DFT results

| compound | functional | remark | log10 of an upper bound on the rate constant in s⁻¹ (300 °C, in 100 Pa of N2) |
|---|---|---|---|
| gas-phase reaction Zn(C2H5)I → Zn(C2H5) + I | a collision-limit estimate on ωB97M(2)//PBE0-D3(BJ) with Lindemann falloff | not checked against measurements | -14.1 |